First-principles data

Q³ α-cristobalite SiO$_2$(101) surface (4.9 SiOH nm⁻²), band of the bend of OH bonded to Si (mixed with the Si-O stretch of OH bonded to Si; 3 modes per cell) at the reacting site after the step Al-O-H* + HfCl4 → Al-O-HfCl3* + HCl (earlier: AlMe3 monomer binds at O-H and loses Me as CH4, then H2O replaces the grafted group's Me with OH, releasing CH4 (twice)), 1.6 nm² cell | rev-vdW-DF2 (remark: not checked against measurements; the product may have lower forms) | IR band intensity per simulation cell (electric field along the surface normal): 220 km/mol